- Th4C3N [R-3m]: r²SCAN net magnetic moment 0.0 μB per atom
- ordered Mg0.5Cd0.5Zr4N6 [P2/m]: r²SCAN net magnetic moment 0.0 μB per atom
- K2SnSi3As6 [C2/c]: r²SCAN net magnetic moment 0.0 μB per atom
- Zr3Ag [P6_3/mmc]: r2SCAN+rVV10 (remark: the magnetic order is undecided) net magnetic moment 0.3 μB per atom
- ordered Cs2Na0.125Li0.875TaO4 [P1]: r2SCANh net magnetic moment 0.0 μB per atom
- Ba3La2Te10 [I4/mmm]: rev-vdW-DF2 net magnetic moment 0.0 μB per atom
- Cu2ZnSiTe3S [Cm]: HSE net magnetic moment 0.0 μB per atom
- Ba2Mg4Bi3Sb [P3m1]: r²SCAN net magnetic moment 0.0 μB per atom
- ZnInSbTe [Pca2_1]: r²SCAN net magnetic moment 0.0 μB per atom
- Ba3SiO [P6_3/m]: r²SCAN net magnetic moment 0.0 μB per atom
- Ti4N5 [Cmcm]: r²SCAN net magnetic moment 0.0 μB per atom
- Ta9WRe3Ru2 [I4mm]: r²SCAN net magnetic moment 0.0 μB per atom
- Y2InTe4 [R-3m]: vdW-DF3-opt2 net magnetic moment 0.0 μB per atom
- ordered Mg0.5Cd0.5Sb2 [C222_1]: r2SCAN+rVV10 net magnetic moment 0.0 μB per atom
- Cu6HfWTe8 [F-43m]: HSE net magnetic moment 0.0 μB per atom
- Y3C2S [P63/mmc]: GGA-PBEsol net magnetic moment 0.0 μB per atom